Crystal & Symmetry & Functional & Theoretical band gap Eg [eV] & measured \\
\hline
AlCu & R-3m & PBEsol & 0.00 & AlCu (C2/m): band gap = 0 eV (metallic, no gap) \\